First-principles data

AFQMC on cohesion (with the RPA's size correction) predicts that Al<sub>3</sub>InN<sub>4</sub> in Cm has an auxiliary-field QMC cohesive energy E<sub>coh</sub> of 5.269 eV/atom and a fraction of the cohesive energy due to electron correlation of 39 %.

r²SCAN predicts that the (110) surface of TaIr2Zn in I4/mmm has a WF of 4.2 eV.